First-principles data

tetragonal ordered BeTe0.5Se0.5 in I-42d, No. 122, Te_{i}
functional: HSE06 hybrid DFT
(+2/0) transition level above the valence band: 0.22 eV
(+2/0) transition level below the conduction band: 2.73 eV
(0/−2) transition level above the valence band: 2.68 eV
(0/−2) transition level below the conduction band: 0.28 eV

CaTi0.625V0.375O3 in Pnma, No. 62, random-alloy phase
functional: r2SCAN+U
enthalpy of mixing: 2.6 meV/atom
ΔH_mix/[x(1 − x)]: 0.055 eV per shared site
net spin magnetic moment per atom: 0.00 Bohr magnetons per atom

C in Fd-3m, P on C's site next to P on C's site
functional: r2SCAN meta-GGA
(+2/+1) double donor level above the valence band: 2.51 eV

monoclinic Mg2Te3Zn in Cc, No. 9
functional: r2SCAN+rVV10
rms atomic displacement of magnesium per Cartesian direction at 298 K: 0.136 Å
rms atomic displacement of zinc per Cartesian direction at 298 K: 0.134 Å
rms atomic displacement of tellurium per Cartesian direction at 298 K: 0.121 Å

bcc Mo
functional: PBE0
cell length a: 3.138 Å
lab value: a = 3.147 Å (bcc, powder, 298 K, filings annealed 1000 C for 3 h)

hexagonal FePt5 in P-62m, No. 189
functional: r2SCAN+SOC
m_orb(Fe) for M ∥ c: 0.065 Bohr magnetons
local orbital moment on Fe for spin quantisation along the a axis: 0.070 Bohr magnetons

monoclinic Ba3C4Ir in C2/m, No. 12
functional: r2SCAN meta-GGA
Vzz(Ir): -77.7 ×10²¹ V/m²
Ir quadrupolar asymmetry parameter ηQ: 0.09
magnitude of the Ir quadrupole coupling constant: 1534 MHz
highest NQR transition frequency for Ir: 768 MHz

Ca3Ge2 in P4/mbm
functional: r2SCAN meta-GGA
shortest Ge–Ge bond length: 2.56 Å
nearest-neighbour bond length d(Ca–Ge): 3.14 Å